Computed values

Z-phase NbCrN, phosphorus substitutional on nitrogen (P_N), 1 in every 8 substituted / r2SCAN / cell parameter a 3.056 angstrom / c 7.482 angstrom / avg. dopant–NN distance (6 neighbors) 2.339 angstrom / lattice volume change on a per-atom basis 4.875 %
Hf3Ta4C7 (Cm), B substituting for C (site 6 of 7), 1 in 21 / r2SCAN / cell parameter a 5.560 angstrom / cell parameter along the b axis 3.211 angstrom / c 18.44 angstrom / avg. dopant–NN distance (6 neighbors) 2.297 angstrom / lattice volume change on a per-atom basis 0.438 %
Ag5InSn (C2/c, no. 15), mercury substitutional on indium (Hg_In), 1 in every 4 substituted / r2SCAN / cell parameter a 12.40 angstrom / cell parameter along the b axis 8.009 angstrom / c 5.477 angstrom / avg. dopant–NN distance (9 neighbors) 2.899 angstrom / lattice volume change on a per-atom basis -0.006 %
Ba2Rh (P42/mnm) / r2SCAN / cell parameter a 7.248 angstrom / c 4.665 angstrom / calculated density 5.116 g cm⁻³ / average distance from each atom to its closest neighbor 3.081 angstrom / shortest interatomic distance d_min 3.081 angstrom
AgFeRh4Al2 (P4/mmm, no. 123) / PBEsol / cell parameter a 4.205 angstrom / c 6.184 angstrom / calculated density 9.555 g cm⁻³ / average distance from each atom to its closest neighbor 2.583 angstrom / avg. distance from Al to its 8 NNs 2.611 angstrom
ordered BaIn0.5Ga1.5 (Fmmm, no. 69) / r2SCAN / cell parameter a 9.069 angstrom / cell parameter along the b axis 10.37 angstrom / c 15.71 angstrom
Y3Ni6Al2 (Im-3m, no. 229), lanthanum substitutional on yttrium (La_Y), 1 in every 12 substituted / r2SCAN / cell parameter a 8.904 angstrom / avg. dopant–NN distance (12 neighbors) 3.025 angstrom / lattice volume change on a per-atom basis 0.756 %
germanium dioxide (GeO2) (Ima2, no. 46), tin substitutional on germanium (Sn_Ge), x_Sn = 8.33% / HSE06 / cell parameter a 10.92 angstrom / cell parameter along the b axis 8.559 angstrom / c 5.211 angstrom / avg. dopant–NN distance (4 neighbors) 1.925 angstrom / lattice volume change on a per-atom basis 2.644 %
Mg2Cd4HgSe7 (R3m, no. 160) / r2SCAN / cell parameter a 4.307 angstrom / c 73.78 angstrom
MgNbIrNi (F-43m, no. 216), ruthenium substitutional on iridium (Ru_Ir), 1 in every 8 substituted / r2SCAN / cell parameter a 6.186 angstrom / avg. dopant–NN distance (8 neighbors) 2.672 angstrom / lattice volume change on a per-atom basis -0.159 %
Ni5InSn2 (Cmmm) / r2SCAN / cell parameter a 6.811 angstrom / cell parameter along the b axis 8.065 angstrom / c 4.071 angstrom / calculated density 9.588 g cm⁻³ / average distance from each atom to its closest neighbor 2.576 angstrom / avg. distance from In to its 12 NNs 2.751 angstrom
SnGe3Te4 (R3m) / r2SCAN / cell parameter a 8.533 angstrom / c 11.26 angstrom
HfTaC2 (R-3m) / r2SCAN / cell parameter a 3.207 angstrom / c 15.77 angstrom
Ca2Ni3AgSb4 (P-4m2), Pt substituting for Ag, 1 in 4 / r2SCAN / cell parameter a 4.463 angstrom / c 10.41 angstrom / avg. dopant–NN distance (4 neighbors) 2.629 angstrom / lattice volume change on a per-atom basis -0.644 %
zinc oxide (ZnO) (Pbca, no. 61) / r2SCAN / cell parameter a 5.454 angstrom / cell parameter along the b axis 6.427 angstrom / c 5.640 angstrom
barium hafnium sulfide (BaHfS3) (R-3c, no. 167) / r2SCAN / cell parameter a 7.093 angstrom / c 17.00 angstrom